| Crystal | Space group | System | Functional | Remark | Result |
|---|---|---|---|---|---|
| amorphous Ta2O5 with 4.7 OH per nm² | - | band of the O-H stretch of hydrogen-bonded OH bonded to Ta (one mode per cell), 1.3 nm² cell | DFT (PBEsol) | such values missed their lab check in r2SCAN+rVV10; one small patch, and a learned potential made the glass | ν̃_harm 3010 cm⁻¹ |
| gaseous HfCp2Cl2 | - | name: dichlorobis(cyclopentadienyl)hafnium | binary-encounter-Bethe (BEB) theory on Hartree-Fock orbitals with an ωB97M-V threshold | not checked against measurements; Hartree-Fock's electronic state may differ from DFT's | electron-impact ionisation rate coefficient for Maxwellian electrons at kT = 2 eV 9.2e-16 m³/s; electron-impact ionisation rate coefficient for Maxwellian electrons at kT = 3 eV 7e-15 m³/s; electron-impact ionisation rate coefficient for Maxwellian electrons at kT = 5 eV 4.3e-14 m³/s; electron-impact ionisation rate coefficient for Maxwellian electrons at kT = 10 eV 2.2e-13 m³/s |
| gas-phase reaction Sr(C5Me5)2 + H2O → Sr(C5Me5)(OH) + C5Me5H | - | - | r2SCAN-D4//PBE0-D3(BJ) | not checked against measurements | ΔrH(298 K) 37.1 kJ mol⁻¹ |
| amorphous In-Ga-Zn oxide (In:Ga:Zn = 1:1:2) | - | In atom (neighbours O at 2.08, 2.11 and 2.15 Å; nearest metal Zn at 2.70 Å; 2.45 Å from the defect) with the most spin in its sphere at an O vacancy holding one H (charge 0; as H on metal; the missing O was bonded to 1 In, 1 Ga and 2 Zn; nearest metals Ga at 1.8 Å, Zn at 2.3 Å, In at 2.5 Å, Zn at 2.5 Å and Ga at 3.4 Å) | HSE06 on r2SCAN geometries | a learned potential made the glass; this form is never the stable one in HSE06 | integrated s spin density within the atom's PAW sphere 0.197 electrons; n_p↑ − n_p↓ within the atomic PAW sphere 0.093 electrons; atomic d spin population ρ_d within the PAW radius 0.002 electrons |
| free-standing (201) slab of antipolar orthorhombic (Pbca) Hf0.5Zr0.5O2 with 3 cation layers | - | indexed with a = 10.0 Å, b = 5.2 Å, c = 5.1 Å, alternating Hf/Zr layers, no adsorbates | r2SCAN+rVV10 | not checked against measurements; the film left that phase as it relaxed, and what it became depends on the search | mean cation–O bond length for 2-coordinate O on the higher-vacuum-level side 2.03 Å; ⟨q_Bader⟩ of O bound to 2 cations at the higher-E_vac surface -1.29 e; mean cation–O bond length for 3-coordinate O on the higher-vacuum-level side 2.14 Å; ⟨q_Bader⟩ of O bound to 3 cations at the higher-E_vac surface -1.29 e |
| hexagonal CsK2 | P63/mmc | r2SCAN lattice parameters and atomic positions | r2SCAN+SOC | - | G/A (ballistic) across (0001) 0.200 ×10¹⁵ S/m²; G/A (ballistic) across (10-10) 0.195 ×10¹⁵ S/m²; G/A (ballistic) across (11-20) 0.194 ×10¹⁵ S/m²; G/A (ballistic) across (10-11) 0.205 ×10¹⁵ S/m² |
| bare MgO(100) surface | - | Hf atom (bonded to 4 Cl, and to O of the surface) of intact adsorbed HfCl4, adsorbed at a surface density of 0.71 × 10¹⁴ per cm² | PBEsol ΔSCF on r2SCAN+rVV10 geometries | not checked against measurements; a bond of the surface opens; less sure, as electrons probably drifted into a level that the hole pulls down; less sure for a transition metal in a compound | Hf 4f7/2 CLS relative to Hf coordinated to 4 Cl in an isolated HfCl4 molecule -2.48 eV |
| CH3F adsorbed on the clean Rh(111) surface | - | undissociated, 1.01 molecules/nm² | vdW-DF2 | the same calculation in r2SCAN+rVV10 missed its lab check | E_ad (negative values indicate attraction to the surface) -0.25 eV |
| BCl3(ads) → BCl2(ads) + Cl(ads) on the Cu(111) surface | - | - | non-spin-polarized r2SCAN+rVV10//rev-vdW-DF2 | the same calculation in rev-vdW-DF2 missed its lab check; these minima needn't be the lowest | forward barrier height from the neighbouring reactant-side minimum to the transition state 0.176 eV; reverse activation barrier from the local minimum immediately after the transition state 0.439 eV |
| the gas-phase dissociation AlH(iBu) → AlH + iBu | - | - | r2SCAN-D4//ωB97X-D3(BJ) | not checked against measurements | BDE(0 K) 1.92 eV |
| amorphous InGaZnO4 of low density (5.53 g/cm³) | - | O atom (bonded to 3 In; 3.17 Å from the defect) at an O vacancy holding one H (charge -1; as H on metal; the missing O was bonded to 2 In and 1 Zn; nearest metals Zn at 1.7 Å, In at 1.7 Å, In at 2.3 Å, Zn at 3.2 Å and In at 3.3 Å) | r2SCAN meta-GGA | not checked against measurements; a learned potential made the glass; metals trap two of the electrons, and in HSE06 such forms are almost never as stable as charge +1; without the cell's charged background, about 0.2 eV higher per unit of positive charge; with the core hole its sign may differ | initial-state O 1s core-level shift (CLS) from the mean O binding energy in the defect-free film -0.82 eV; initial-state contribution to the O 1s binding energy shift, referenced to the same atom with no defect present -0.23 eV |
| B3 (zinc blende) AlN substitutionally doped with 2.08 cation% Be and 2.08 anion% O | - | σ = 0, single SQS configuration, Al47BeN47O | HSE06 on r2SCAN+rVV10 geometries | not checked against measurements | valence band edge relative to the wurtzite VBM, with levels aligned at the anions -0.17 eV; CBM relative to wurtzite CBM (aligned at the anions) -1.31 eV |